Relaxed structures from a DFT study of the gas-phase abstraction RhCl(CO)2 + GeH3 → Rh(CO)2 + GeH3Cl

They can include metastable forms and fragments. Learned potentials proposed many of the starting structures.

The reactants' complex (2 C, 1 Cl, 1 Ge, 3 H, 2 O and 1 Rh atoms, doublet), relaxed in ωB97X-D3(BJ):
10
pbc="F F F"
Rh 0.367 -0.878 0.723
C 0.928 0.714 1.761
O 1.101 1.759 2.164
C 1.748 -0.787 -0.568
O 2.584 -0.716 -1.339
Cl -1.557 -1.422 1.805
Ge -1.075 0.162 -0.89
H -0.236 0.843 -1.99
H -1.883 1.229 -0.145
H -1.978 -0.904 -1.521
